Computed values

With rev-vdW-DF2, we obtain for Sn2Ti2SSe7 in P3m1 (+1.6% uniaxial strain along [11-20]) a V/N of 23.9 Å³ per atom.
Calculations on CoAgCuAl in I-4m2, no. 119 with PBEsol yield a DOS within ~0.4 eV of EF of 0.885 states/eV per atom and a max. atomic spin moment ms of 0.938 μ_B.